With r2SCAN on HSE06 geometries, we obtain for Tc on Ga's site in β-Ga2O3 (space group C2/m) (charge +3, spin 1/2, on the Ga site with 4 O at a mean 1.84 Å, about Cs symmetry, nucleus: O with 1 Tc at 1.75 Å and 1 Ga at 2.18 Å, 1.75 Å from the atom with the most spin) (remark: in a test radical the isotropic part was over 25% off the all-electron value) a ¹⁷O Fermi contact term of -6.51 MHz and an anisotropic ¹⁷O hyperfine coupling constant b (A∥ = a + 2b) of -11.9 MHz.